Sc₃MgZr₂ intermetallic (P4/mmm) / DFT-r2SCAN / CIE L* 79 / a* coordinate in CIELAB color space 0.00 / CIELAB b* 4 / metric chroma C*ab 4
strontium bismuth platinum oxide (SrBiPtO₆) (P312) / DFT-r2SCAN / CIE L* 49 / a* coordinate in CIELAB color space -10 / CIELAB b* -2 / metric chroma C*ab 10
MgPd₅Ag₂ intermetallic (I4/mmm) / DFT-r2SCAN / CIE L* 82 / a* coordinate in CIELAB color space 0.00 / CIELAB b* 4 / metric chroma C*ab 4
yttrium nickel rhodium silicide (Y₂Ni₃RhSi₄) (P4̄m2) / DFT-r2SCAN / CIE L* 75 / a* coordinate in CIELAB color space 1 / CIELAB b* 4 / metric chroma C*ab 4